Calculated properties

Fe7Ni (I4/mmm, #139), neutral Fe vacancy defect (VFe) (site 1 of 3), 32-atom host supercell, Fe-rich regime by MACE-MPA-0 (machine-learned potential) → formation enthalpy 1.8 eV
Mg5Pt6In(0 0 1) surface (Immm, #71), d_slab = 18.8 Å by r²SCAN+rVV10 (remark: doubtful: it includes the strain energy of another functional's geometry) → surface energy γ 1.9 J/m2
Mo2Al (P-3m1, #164), neutral Al-on-Mo antisite defect (AlMo), 27-atom host supercell, Al-rich regime by r²SCAN → formation enthalpy -0.3 eV
BSe, neutral Se vacancy in a sheet, 36-atom cell by HSEsol → electron affinity (EA) 3.8 eV